DFT results

| Formula | Space group | Case | Theory | Ionisation energy [eV] |
|---|---|---|---|---|
| K₂HOBr(100) | P2₁/m | 19.0 Å thick layer | HISS+SOC | 6.1 |